According to DFT (PBE), TaGeSi [#153] (remark: doubtful: it includes the strain energy of another functional's geometry) has an enthalpy of formation of -0.3 eV/atom.

At the DFT (PBEsol) level, AlLaGe [#109] shows an enthalpy of formation of -0.7 eV/atom.

At the LAK level, MgHgSeTe [R3m] (remark: doubtful: it includes the strain energy of another functional's geometry) shows an enthalpy of formation of -0.6 eV/atom.

At the LAK level, Al6WNb [#123] shows an enthalpy of formation of -0.3 eV/atom.